DFT results

Crystal  Space group  Method  Atomic volume [Å^3/atom]
scandium gallium indium oxide (ScGaIn2O6)  R3  DFT-r2SCAN  11.7